compound, symmetry, case, theory, remark, result
hexagonal close-packed iridium, -, -, LDA, -, electronic DOS in a window of about ±0.2 eV centered on the Fermi energy 1.211 states/eV per atom
NaHg2, P6/mmm, -, PW91, -, electronic DOS in a window of about ±0.2 eV centered on the Fermi energy 0.341 states/eV per atom; avg. Fermi velocity vF 9.427 10⁵ m/s
Ti₂AuCu, P4mm, "(110) surface plane, 9.0 Å film", PBEsol, -, electronic DOS in a window of about ±0.2 eV centered on the Fermi energy 0.855 states/eV per atom
TaRe, Cmmm, "(100) surface plane, 11.0 Å film", LDA, -, electronic DOS in a window of about ±0.2 eV centered on the Fermi energy 0.835 states/eV per atom
Nb₂RuPt, P4/mmm, -, r²SCAN, -, electronic DOS in a window of about ±0.2 eV centered on the Fermi energy 0.740 states/eV per atom; avg. Fermi velocity vF 4.610 10⁵ m/s
ordered In₀.₅Ga₀.₅Se, P4/mmm, -, PBEsol+D3(BJ), -, electronic DOS in a window of about ±0.2 eV centered on the Fermi energy 0.388 states/eV per atom; avg. Fermi velocity vF 8.418 10⁵ m/s
RuIr2NiAl4, R-3m, -, r²SCAN, -, electronic DOS in a window of about ±0.2 eV centered on the Fermi energy 0.440 states/eV per atom
TiPtSi₂, P2₁/m, "(010) surface plane, 7.4 Å film", WC, -, electronic DOS in a window of about ±0.2 eV centered on the Fermi energy 0.789 states/eV per atom
gold, Im-3m, "(110) surface plane, 9.2 Å film", PBEsol, -, electronic DOS in a window of about ±0.2 eV centered on the Fermi energy 0.310 states/eV per atom
FeMoSi₂, P2₁, "(001) surface plane, 9.4 Å film", PBEsol, -, electronic DOS in a window of about ±0.2 eV centered on the Fermi energy 0.932 states/eV per atom; spin polarization near the Fermi level -11.85 %; maximum site-projected spin moment 1.380 μB
MgZr, R-3m, "(11-20) surface, 6.1 Å film", r²SCAN, -, electronic DOS in a window of about ±0.2 eV centered on the Fermi energy 1.187 states/eV per atom
CuNi₃, -, "(111)-oriented slab, about 8 Å thick, with Pt for the outermost Cu", PBEsol, -, electronic DOS in a window of about ±0.2 eV centered on the Fermi energy 1.574 states/eV per atom; spin polarization near the Fermi level -70.11 %; maximum site-projected spin moment 0.603 μB
WMn2Sn, Fm-3m, "(110) surface, 4.3 Å film", r²SCAN, doubtful, electronic DOS in a window of about ±0.2 eV centered on the Fermi energy 1.567 states/eV per atom
WHfO₄, Pmmm, "(100) surface plane, 7.6 Å film", r²SCAN, -, electronic DOS in a window of about ±0.2 eV centered on the Fermi energy 0.190 states/eV per atom
NaTl-type LiZn, Fd-3m, -, PBEsol, -, electronic DOS in a window of about ±0.2 eV centered on the Fermi energy 0.305 states/eV per atom; avg. Fermi velocity vF 10.14 10⁵ m/s
WGeSi, I4mm, -, LDA, -, electronic DOS in a window of about ±0.2 eV centered on the Fermi energy 0.162 states/eV per atom; avg. Fermi velocity vF 4.908 10⁵ m/s
Nb₄CoSi, P4/mcc, "(101) surface plane, 7.7 Å film", AM05, -, electronic DOS in a window of about ±0.2 eV centered on the Fermi energy 1.058 states/eV per atom
ThSi2-type BaGe2, I41/amd, "(110) surface, 5.0 Å film", BLYP, -, electronic DOS in a window of about ±0.2 eV centered on the Fermi energy 0.256 states/eV per atom
LuScPt₂Bi₂, R3m, -, PBE, doubtful, electronic DOS in a window of about ±0.2 eV centered on the Fermi energy 0.065 states/eV per atom
ZrSnSe2S2, P2/m, "sheet, 1 layer", PBE+D3(BJ), -, electronic DOS in a window of about ±0.2 eV centered on the Fermi energy 0.182 states/eV per atom
CoCu₂, I4/mmm, "(110) surface plane, 8.7 Å film", PBEsol, -, electronic DOS in a window of about ±0.2 eV centered on the Fermi energy 0.883 states/eV per atom; spin polarization near the Fermi level -70.51 %; maximum site-projected spin moment 1.760 μB
TiW₂, P-3m1, "(0001) surface plane, 16.5 Å film", LDA, -, electronic DOS in a window of about ±0.2 eV centered on the Fermi energy 1.007 states/eV per atom
AuCd-type MoPt, -, "(001) surface plane, 14.7 Å film", LDA, -, electronic DOS in a window of about ±0.2 eV centered on the Fermi energy 0.789 states/eV per atom
CaFe2P2, I4/mmm, "(101) surface, 3.6 Å film", r²SCAN, doubtful, electronic DOS in a window of about ±0.2 eV centered on the Fermi energy 0.885 states/eV per atom
BaScGeSi, -, "(010)-oriented slab, about 8 Å thick (on the ordered crystal's own axes)", PBE, -, electronic DOS in a window of about ±0.2 eV centered on the Fermi energy 0.943 states/eV per atom
MnP-type nickel germanide, -, -, RPBE, -, electronic DOS in a window of about ±0.2 eV centered on the Fermi energy 0.313 states/eV per atom
IrPtO4, Cmmm, "(100) surface, 6.4 Å film", PBE, -, electronic DOS in a window of about ±0.2 eV centered on the Fermi energy 0.598 states/eV per atom
hexagonal nickel(II) telluride, -, "(11-20) surface plane, 7.9 Å film", PBE, -, electronic DOS in a window of about ±0.2 eV centered on the Fermi energy 0.633 states/eV per atom
NbC, -, "(110) film, about 13 Å thick, with W for the outermost Nb", r²SCAN, -, electronic DOS in a window of about ±0.2 eV centered on the Fermi energy 0.358 states/eV per atom
CoFe, -, "(110)-oriented slab, about 10 Å thick", r²SCAN, -, electronic DOS in a window of about ±0.2 eV centered on the Fermi energy 0.410 states/eV per atom; spin polarization near the Fermi level -33.99 %; maximum site-projected spin moment 3.103 μB
silver, R-3m, "(0001) surface plane, 14.0 Å film", revPBE, -, electronic DOS in a window of about ±0.2 eV centered on the Fermi energy 0.293 states/eV per atom
InP, -, "(10-10) film, about 10 Å thick, with Sb for the outermost P", PBE, doubtful, electronic DOS in a window of about ±0.2 eV centered on the Fermi energy 0.406 states/eV per atom